{"compound": "Ru", "space_group": "Fm-3m", "system": "in compression along [111], other stresses relaxed", "method": "DFT (r2SCAN)", "elastic modulus E in the small-strain limit [GPa]": 610}
{"compound": "β-Si3N4(0001) with surface densities of 6.0 nm⁻² for NH2 and 6.0 nm⁻² for NH", "system": "band of the bend of NH bonded to Hf and Si (one mode per cell) at the reacting site before the step N-Hf(NH2)(NEtMe)2* + NH3 → N-Hf(NH2)2(NEtMe)* + HNEtMe (earlier: Hf(NEtMe)4 binds at N-H and loses NEtMe as HNEtMe, then NH3 replaces the grafted group's NEtMe with NH2, releasing HNEtMe), cell area 1.5 nm²", "method": "r²SCAN+rVV10", "remark": "not checked against measurements", "integrated IR absorption intensity per cell, polarised along the surface normal [km/mol]": 130}
{"compound": "decomposition of SiH2Cl2* to SiHCl2* + H* over silicon-terminated NiSi2(111) with preadsorbed nickel (15.6 atoms/nm²)", "system": "surface cell area 1.15 nm²", "method": "rev-vdW-DF2", "remark": "this method missed its lab check on clean surfaces' barriers; it binds differently on the clean surface; the top lies below the separated reactants or products", "ETS(covered) − ETS(clean), both relative to the gas phase [eV]": -1.90}
{"compound": "zinc oxide (ZnO)", "system": "In-H pair (In_Zn–H_i), net spin moment: 1 μB for charge +1, 0 μB for charge 0, metastable defect configuration for charge +1", "method": "DFT (r2SCAN)", "remark": "one charge is never the lowest (negative U); the pair isn't bound at some charges; such energies were too low in their lab check", "vertical transition energy for radiative electron capture, initial charge state +1 [eV]": 0.11, "vertical hole photoionization energy of the defect in charge state +1 [eV]": 1.15}